TaMo₃ (space group Pm3̄m) / GGA-PBEsol / density of states within about 0.2 eV of the Fermi level 1.521 states/eV per atom / mean Fermi velocity 3.485 10⁵ m/s